{"formula": "NbIrCo2", "sg": "P4/mmm", "case": "Ni substituting for Co, 1 in 16", "xc": "PBEsol", "density of states within about 0.4 eV of the Fermi energy [states/eV per atom]": 0.879}
{"formula": "monoclinic Ti10B3C3Si4", "sg": "P2/m, no. 10", "xc": "LDA", "density of states within about 0.4 eV of the Fermi energy [states/eV per atom]": 0.338}
{"formula": "CaMg6Y2", "sg": "P-31m", "xc": "HSE06", "density of states within about 0.4 eV of the Fermi energy [states/eV per atom]": 0.684}
{"formula": "monoclinic Ti3Pt4Si4", "sg": "C2/m, no. 12", "case": "neutral missing silicon atom (VSi) (next to 2 Pt, 1 Si and 6 Ti), calculated in a cell of 33 atoms", "xc": "r²SCAN", "density of states within about 0.4 eV of the Fermi energy [states/eV per atom]": 0.479}